Relaxed structures from a DFT study of interstitial N at the perfect basal screw dislocation in GaN (P63mc)

They can include metastable forms and reference structures, such as a clean host or a free molecule. Learned potentials proposed many of the starting structures, and made any amorphous part.

The defect in the perfect supercell (Ga288N289, charge +3), relaxed in r2SCAN:
577
Lattice="16.5425 -15.5511 0 16.5425 15.5511 0 0 0 12.7345" pbc="T T T"
Ga 14.675 -12.938 -0.001
N 25.727 -5.826 -0.001
N 23.889 -3.229 -0.001
N 29.398 -3.238 -0.001
Ga 25.724 -2.594 -0.001
Ga 1.844 -0.784 0.003
N 20.219 -0.633 -0.001
N 25.729 -0.642 -0.001
N 31.246 -0.646 0.001
Ga 23.888 0 -0.001
Ga 29.391 -0.01 0
N 29.41 1.948 0
N 18.382 1.959 -0.001
N 23.891 1.952 -0.001
Ga 20.218 2.595 -0.001
Ga 25.722 2.588 -0.001
N 14.705 4.549 -0.001
N 25.737 4.54 -0.001
N 20.22 4.551 -0.001
Ga 18.382 5.184 -0.001
Ga 23.896 5.178 -0.001
N 12.86 7.131 -0.001
N 18.382 7.148 -0.001
N 23.904 7.131 -0.001
Ga 20.222 7.772 -0.001
N 14.691 9.716 -0.001
N 20.221 9.75 -0.001
Ga 12.851 10.355 -0.001
N 18.383 12.419 -0.001
Ga 14.681 12.938 -0.001
N 2.167 1.429 0.537
N 15.585 -13.616 1.605
N 11.951 -11.012 1.591
N 17.451 -10.979 1.606
Ga 15.575 -10.313 1.586
Ga 21.162 -10.316 1.628
N 10.117 -8.419 1.591
N 15.623 -8.394 1.589
N 21.138 -8.396 1.593
Ga 11.948 -7.772 1.591
Ga 17.463 -7.758 1.588
Ga 22.986 -7.76 1.591
N 6.449 -5.833 1.591
N 11.957 -5.824 1.591
N 17.466 -5.82 1.587
N 22.973 -5.818 1.59
Ga 10.119 -5.189 1.591
Ga 15.627 -5.171 1.591
Ga 21.138 -5.172 1.589
Ga 26.643 -5.188 1.592
N 4.626 -3.259 1.617
N 10.12 -3.236 1.591
N 15.629 -3.226 1.59
N 21.135 -3.227 1.589
N 26.643 -3.236 1.591
Ga 6.471 -2.611 1.6
Ga 11.959 -2.592 1.591
Ga 17.464 -2.581 1.59
Ga 22.972 -2.587 1.591
Ga 28.474 -2.603 1.592
N 0.887 -0.712 1.636
N 6.449 -0.649 1.593
N 11.956 -0.64 1.591
N 17.465 -0.633 1.59
N 22.974 -0.637 1.591
N 28.485 -0.647 1.59
Ga 4.625 -0.038 1.6
Ga 10.125 -0.007 1.592
Ga 15.629 0.005 1.59
Ga 21.136 0.005 1.591
Ga 26.639 -0.006 1.591
Ga 32.14 -0.038 1.599
N 4.644 1.94 1.617
N 10.116 1.947 1.592
N 26.645 1.947 1.589
N 15.626 1.957 1.59
N 21.137 1.957 1.59
Ga 6.538 2.591 1.634
Ga 11.96 2.588 1.591
Ga 17.464 2.595 1.59
Ga 22.972 2.591 1.591
Ga 28.467 2.589 1.588
N 6.433 4.537 1.59
N 11.947 4.541 1.591
N 22.978 4.545 1.591
N 17.463 4.551 1.59
Ga 10.116 5.182 1.591
Ga 15.625 5.182 1.591
Ga 21.14 5.182 1.59
Ga 26.646 5.181 1.591
N 10.104 7.132 1.591
N 15.624 7.141 1.592
N 21.143 7.141 1.588
Ga 11.944 7.768 1.591
Ga 17.461 7.771 1.59
Ga 22.987 7.762 1.591
N 11.939 9.723 1.592
N 17.461 9.75 1.589
Ga 15.597 10.329 1.594
Ga 21.159 10.329 1.608
N 15.584 12.291 1.598
Ga 17.406 12.837 1.68
Ga 17.188 -12.776 2.04
N 18.383 -13.61 3.223
Ga 14.616 -12.965 3.231
N 14.707 -11.017 3.179
N 20.219 -11.001 3.182
Ga 12.851 -10.362 3.185
Ga 18.406 -10.314 3.215
N 12.873 -8.418 3.182
N 18.384 -8.396 3.184
N 23.891 -8.417 3.182
Ga 9.196 -7.781 3.183
Ga 14.7 -7.758 3.19
Ga 20.226 -7.747 3.19
N 9.202 -5.828 3.183
N 14.711 -5.817 3.183
N 20.219 -5.811 3.183
N 25.726 -5.826 3.183
Ga 7.368 -5.197 3.186
Ga 12.871 -5.179 3.183
Ga 18.381 -5.169 3.182
Ga 23.892 -5.179 3.184
N 7.37 -3.239 3.189
N 12.874 -3.23 3.182
N 18.381 -3.225 3.181
N 23.889 -3.231 3.183
N 29.393 -3.239 3.187
Ga 3.688 -2.614 3.193
Ga 9.212 -2.602 3.186
Ga 14.711 -2.586 3.182
Ga 20.218 -2.584 3.182
Ga 25.724 -2.596 3.184
N 3.674 -0.641 3.175
N 9.204 -0.648 3.184
N 14.711 -0.636 3.182
N 20.219 -0.635 3.182
N 25.729 -0.643 3.183
N 31.237 -0.648 3.189
Ga 1.838 -0.038 3.201
Ga 7.377 -0.021 3.193
Ga 12.876 -0.001 3.183
Ga 18.383 0.006 3.182
Ga 23.888 -0.001 3.183
Ga 29.384 -0.021 3.188
N 7.383 1.936 3.208
N 29.372 1.936 3.19
N 12.871 1.952 3.183
N 18.382 1.959 3.181
N 23.892 1.952 3.182
Ga 3.693 2.612 3.199
Ga 9.226 2.588 3.194
Ga 14.711 2.592 3.182
Ga 20.218 2.594 3.182
Ga 25.723 2.588 3.183
N 9.192 4.539 3.183
N 14.705 4.546 3.182
N 25.736 4.54 3.183
N 20.22 4.55 3.182
Ga 7.367 5.19 3.191
Ga 12.868 5.178 3.183
Ga 18.381 5.181 3.182
Ga 23.895 5.178 3.184
N 12.861 7.132 3.183
N 18.381 7.142 3.181
N 23.902 7.132 3.184
Ga 9.192 7.775 3.183
Ga 14.698 7.761 3.187
Ga 20.225 7.757 3.187
N 14.694 9.718 3.19
N 20.226 9.716 3.189
Ga 18.39 10.328 3.201
Ga 12.853 10.354 3.186
N 18.395 12.292 3.214
Ga 14.675 12.94 3.2
N 15.622 -13.606 4.776
N 11.949 -11.014 4.775
N 17.463 -11.015 4.771
Ga 15.616 -10.358 4.778
Ga 21.152 -10.357 4.785
N 10.117 -8.419 4.774
N 15.628 -8.416 4.772
N 21.136 -8.415 4.774
Ga 11.949 -7.775 4.776
Ga 17.458 -7.754 4.779
Ga 22.979 -7.769 4.776
N 6.441 -5.828 4.775
N 11.957 -5.826 4.774
N 17.464 -5.815 4.774
N 22.972 -5.823 4.774
Ga 10.12 -5.189 4.775
Ga 15.626 -5.171 4.775
Ga 21.139 -5.171 4.776
Ga 26.643 -5.189 4.776
N 4.604 -3.237 4.776
N 10.122 -3.237 4.776
N 15.628 -3.226 4.774
N 21.135 -3.226 4.774
N 26.641 -3.237 4.776
Ga 6.449 -2.607 4.777
Ga 11.96 -2.594 4.775
Ga 17.465 -2.582 4.774
Ga 22.971 -2.588 4.774
Ga 28.472 -2.604 4.78
N 0.915 -0.65 4.781
N 6.437 -0.648 4.774
N 11.957 -0.642 4.775
N 17.465 -0.634 4.774
N 22.974 -0.638 4.774
N 28.481 -0.649 4.779
Ga 4.609 -0.013 4.778
Ga 10.126 -0.008 4.777
Ga 15.629 0.004 4.774
Ga 21.136 0.004 4.774
Ga 26.637 -0.008 4.777
Ga 32.155 -0.02 4.782
N 4.599 1.946 4.769
N 10.123 1.945 4.781
N 26.639 1.946 4.778
N 15.627 1.956 4.773
N 21.136 1.956 4.773
Ga 6.45 2.589 4.783
Ga 11.962 2.589 4.777
Ga 17.465 2.593 4.774
Ga 22.971 2.589 4.774
Ga 28.459 2.587 4.787
N 6.434 4.538 4.773
N 11.948 4.541 4.775
N 17.463 4.548 4.773
N 22.979 4.543 4.774
Ga 10.116 5.181 4.777
Ga 15.624 5.177 4.775
Ga 21.14 5.177 4.775
Ga 26.647 5.181 4.775
N 10.104 7.132 4.774
N 15.621 7.132 4.776
N 21.144 7.133 4.776
Ga 11.944 7.768 4.775
Ga 17.459 7.759 4.779
Ga 22.982 7.766 4.775
N 11.939 9.722 4.776
N 17.456 9.718 4.78
Ga 15.617 10.35 4.778
Ga 21.149 10.352 4.779
N 15.62 12.312 4.777
Ga 17.454 12.936 4.794
Ga 17.453 -12.961 4.856
N 18.403 -13.623 6.376
Ga 14.682 -12.962 6.37
N 14.707 -11.014 6.365
N 20.218 -11.013 6.365
Ga 12.86 -10.366 6.366
Ga 18.388 -10.352 6.366
N 12.873 -8.419 6.365
N 18.381 -8.413 6.364
N 23.891 -8.419 6.366
Ga 9.195 -7.781 6.366
Ga 14.703 -7.769 6.365
Ga 20.221 -7.762 6.365
N 9.2 -5.828 6.366
N 14.712 -5.823 6.365
N 20.218 -5.819 6.365
N 25.726 -5.827 6.366
Ga 7.365 -5.195 6.366
Ga 12.873 -5.182 6.365
Ga 18.383 -5.168 6.365
Ga 23.891 -5.181 6.366
N 7.363 -3.238 6.365
N 12.876 -3.233 6.365
N 18.382 -3.224 6.365
N 23.887 -3.232 6.366
N 29.402 -3.238 6.367
Ga 3.686 -2.61 6.366
Ga 9.205 -2.601 6.365
Ga 14.712 -2.586 6.365
Ga 20.218 -2.582 6.366
Ga 25.721 -2.596 6.367
N 3.682 -0.648 6.365
N 9.197 -0.646 6.365
N 14.712 -0.636 6.366
N 20.22 -0.633 6.366
N 25.726 -0.644 6.367
N 31.242 -0.647 6.37
Ga 1.846 -0.032 6.372
Ga 7.367 -0.012 6.365
Ga 12.877 -0.001 6.366
Ga 18.382 0.006 6.366
Ga 23.887 -0.001 6.367
Ga 29.395 -0.013 6.368
N 7.357 1.943 6.366
N 29.402 1.944 6.367
N 12.875 1.95 6.366
N 18.381 1.957 6.366
N 23.888 1.951 6.367
Ga 3.698 2.591 6.368
Ga 9.204 2.587 6.366
Ga 14.713 2.59 6.366
Ga 20.219 2.591 6.366
Ga 25.717 2.588 6.367
N 9.19 4.538 6.366
N 14.705 4.543 6.366
N 20.221 4.544 6.366
N 25.735 4.54 6.366
Ga 7.362 5.184 6.366
Ga 12.869 5.179 6.366
Ga 18.383 5.177 6.366
Ga 23.894 5.179 6.366
N 12.862 7.133 6.366
N 18.384 7.133 6.367
N 23.902 7.133 6.366
Ga 9.19 7.774 6.366
Ga 14.7 7.765 6.367
Ga 20.223 7.764 6.366
N 14.698 9.723 6.367
N 20.222 9.724 6.366
Ga 18.384 10.348 6.367
Ga 12.857 10.356 6.367
N 18.387 12.311 6.368
Ga 14.691 12.943 6.368
Ga 17.455 -12.961 7.906
Ga 21.151 -10.357 7.947
Ga 6.45 2.589 7.949
Ga 17.455 12.938 7.943
N 15.624 -13.605 7.961
N 11.948 -11.013 7.956
N 17.463 -11.014 7.956
Ga 15.617 -10.358 7.952
N 10.116 -8.419 7.957
N 15.628 -8.416 7.958
N 21.136 -8.414 7.956
Ga 11.949 -7.775 7.956
Ga 17.458 -7.753 7.95
Ga 22.979 -7.769 7.956
N 6.442 -5.828 7.957
N 11.957 -5.826 7.957
N 17.464 -5.814 7.956
N 22.972 -5.823 7.958
Ga 10.12 -5.189 7.956
Ga 15.626 -5.171 7.955
Ga 21.139 -5.17 7.955
Ga 26.643 -5.189 7.957
N 4.605 -3.239 7.955
N 10.122 -3.237 7.955
N 15.628 -3.225 7.957
N 21.135 -3.225 7.957
N 26.642 -3.237 7.958
Ga 6.449 -2.607 7.954
Ga 11.96 -2.594 7.956
Ga 17.465 -2.582 7.957
Ga 22.971 -2.588 7.958
Ga 28.473 -2.604 7.955
N 0.917 -0.649 7.962
N 6.438 -0.648 7.957
N 11.957 -0.642 7.956
N 17.465 -0.634 7.958
N 22.973 -0.638 7.959
N 28.482 -0.648 7.957
Ga 4.61 -0.013 7.953
Ga 10.125 -0.008 7.954
Ga 15.629 0.004 7.958
Ga 21.135 0.004 7.959
Ga 26.639 -0.007 7.958
Ga 32.157 -0.018 7.958
N 4.6 1.946 7.965
N 10.122 1.945 7.951
N 26.641 1.946 7.957
N 15.627 1.956 7.959
N 21.136 1.956 7.959
Ga 11.962 2.589 7.955
Ga 17.465 2.593 7.958
Ga 22.971 2.59 7.959
Ga 28.462 2.588 7.95
N 6.433 4.538 7.958
N 11.948 4.541 7.957
N 17.463 4.547 7.959
N 22.979 4.543 7.958
Ga 10.116 5.181 7.955
Ga 15.624 5.177 7.957
Ga 21.14 5.177 7.957
Ga 26.647 5.181 7.957
N 10.104 7.132 7.957
N 15.621 7.133 7.957
N 21.144 7.133 7.956
Ga 11.944 7.769 7.957
Ga 17.459 7.76 7.955
Ga 22.982 7.766 7.957
N 11.939 9.722 7.957
N 17.457 9.719 7.954
Ga 15.617 10.35 7.956
Ga 21.149 10.351 7.953
N 15.62 12.313 7.959
N 18.39 -13.612 9.53
Ga 14.63 -12.961 9.509
N 14.703 -11.013 9.548
N 20.217 -11 9.549
Ga 12.851 -10.362 9.545
Ga 18.398 -10.313 9.514
N 12.872 -8.416 9.549
N 18.385 -8.391 9.544
N 23.891 -8.417 9.55
Ga 9.196 -7.781 9.548
Ga 14.7 -7.757 9.54
Ga 20.225 -7.746 9.539
N 9.202 -5.828 9.548
N 14.711 -5.816 9.547
N 20.22 -5.81 9.548
N 25.726 -5.826 9.55
Ga 7.368 -5.197 9.545
Ga 12.871 -5.179 9.548
Ga 18.381 -5.169 9.549
Ga 23.892 -5.179 9.548
N 7.37 -3.239 9.542
N 12.874 -3.23 9.549
N 18.381 -3.225 9.55
N 23.889 -3.23 9.55
N 29.394 -3.238 9.548
Ga 3.689 -2.615 9.538
Ga 9.212 -2.602 9.545
Ga 14.711 -2.586 9.549
Ga 20.218 -2.584 9.55
Ga 25.724 -2.595 9.55
N 9.204 -0.648 9.547
N 14.711 -0.636 9.55
Ga 1.845 -0.034 9.543
Ga 7.377 -0.021 9.538
Ga 12.876 -0.001 9.548
Ga 18.383 0.006 9.55
Ga 29.388 -0.018 9.548
N 7.382 1.935 9.524
N 29.38 1.938 9.546
N 12.871 1.952 9.549
Ga 3.693 2.612 9.536
Ga 9.225 2.588 9.538
Ga 14.711 2.592 9.55
N 9.192 4.538 9.549
N 25.736 4.54 9.549
Ga 7.367 5.189 9.54
Ga 12.868 5.178 9.549
Ga 23.895 5.178 9.549
N 12.861 7.132 9.55
N 23.902 7.132 9.548
Ga 9.191 7.775 9.549
Ga 14.699 7.762 9.546
Ga 20.224 7.757 9.546
N 14.695 9.719 9.544
N 20.225 9.716 9.543
Ga 18.39 10.331 9.533
Ga 12.854 10.355 9.548
N 18.395 12.293 9.523
Ga 14.677 12.942 9.537
N 3.678 -0.646 9.552
N 20.219 -0.635 9.55
N 25.729 -0.643 9.551
N 31.241 -0.647 9.551
Ga 23.889 -0.001 9.55
N 18.382 1.958 9.551
N 23.892 1.952 9.551
Ga 20.218 2.594 9.55
Ga 25.724 2.588 9.55
N 14.705 4.546 9.55
N 20.22 4.55 9.551
Ga 18.381 5.181 9.55
N 18.381 7.141 9.552
Ga 17.236 -12.797 10.77
N 15.587 -13.612 11.132
N 11.95 -11.012 11.14
N 17.444 -10.961 11.11
Ga 15.579 -10.313 11.136
Ga 21.162 -10.315 11.1
N 10.117 -8.419 11.141
N 15.621 -8.391 11.141
N 21.137 -8.396 11.137
Ga 11.948 -7.772 11.139
Ga 17.462 -7.759 11.139
Ga 22.986 -7.759 11.14
N 6.449 -5.833 11.14
N 11.957 -5.824 11.141
N 17.466 -5.82 11.143
N 22.973 -5.818 11.142
Ga 10.119 -5.189 11.14
Ga 15.627 -5.171 11.139
Ga 21.138 -5.171 11.142
Ga 26.643 -5.188 11.141
N 4.627 -3.261 11.113
N 10.12 -3.236 11.141
N 15.629 -3.226 11.141
N 21.135 -3.226 11.142
N 26.643 -3.235 11.142
Ga 6.47 -2.611 11.131
Ga 11.959 -2.592 11.14
Ga 17.464 -2.581 11.141
Ga 22.972 -2.587 11.141
Ga 28.474 -2.603 11.141
N 0.899 -0.694 11.113
N 6.449 -0.649 11.138
N 11.956 -0.64 11.141
N 17.465 -0.633 11.142
N 22.974 -0.637 11.142
N 28.486 -0.646 11.144
Ga 4.622 -0.038 11.127
Ga 10.125 -0.007 11.139
Ga 15.628 0.005 11.141
Ga 21.136 0.005 11.142
Ga 26.64 -0.006 11.142
Ga 32.147 -0.032 11.141
N 4.631 1.934 11.118
N 10.116 1.947 11.139
N 26.647 1.947 11.143
N 15.626 1.957 11.142
N 21.137 1.957 11.142
Ga 6.529 2.586 11.096
Ga 11.96 2.588 11.14
Ga 17.464 2.595 11.142
Ga 22.972 2.591 11.142
Ga 28.47 2.589 11.144
N 6.431 4.535 11.14
N 11.947 4.541 11.141
N 22.978 4.546 11.142
N 17.463 4.551 11.143
Ga 10.116 5.182 11.14
Ga 15.625 5.181 11.141
Ga 21.14 5.182 11.143
Ga 26.646 5.181 11.14
N 10.104 7.132 11.141
N 15.624 7.141 11.141
N 21.143 7.142 11.144
Ga 11.944 7.769 11.141
Ga 17.461 7.771 11.142
Ga 22.987 7.761 11.141
N 11.939 9.723 11.141
N 17.461 9.748 11.144
Ga 15.599 10.332 11.139
Ga 21.159 10.329 11.124
N 15.588 12.294 11.136
Ga 17.407 12.854 11.054
N 18.231 -13.453 12.52
N 14.706 -10.999 12.73
N 20.24 -10.982 12.732
Ga 12.846 -10.36 12.732
Ga 18.377 -10.371 12.721
N 12.871 -8.415 12.733
N 18.382 -8.438 12.732
N 23.89 -8.417 12.732
Ga 9.198 -7.781 12.733
Ga 20.219 -7.759 12.732
Ga 14.695 -7.747 12.731
N 9.202 -5.828 12.733
N 14.709 -5.811 12.733
N 20.216 -5.821 12.733
Ga 7.367 -5.198 12.733
Ga 12.869 -5.176 12.733
Ga 18.382 -5.167 12.732
Ga 23.893 -5.176 12.733
N 7.364 -3.239 12.733
N 12.873 -3.228 12.733
N 18.381 -3.224 12.733
Ga 3.788 -2.715 12.732
Ga 9.21 -2.601 12.733
Ga 14.711 -2.586 12.733
Ga 20.218 -2.581 12.733
N 3.736 -0.714 12.729
N 9.202 -0.645 12.733
N 14.71 -0.636 12.733
Ga 7.375 -0.017 12.732
Ga 12.876 0 12.733
Ga 18.382 0.007 12.733
N 7.361 1.947 12.732
N 12.871 1.952 12.733
Ga 9.221 2.589 12.732
Ga 14.711 2.593 12.733
Ga 4.216 2.773 12.729
N 9.19 4.539 12.733
Ga 7.366 5.191 12.732
Ga 12.867 5.178 12.733
Ga 9.192 7.775 12.733
Ga 14.697 7.759 12.733
Ga 18.382 10.357 12.733
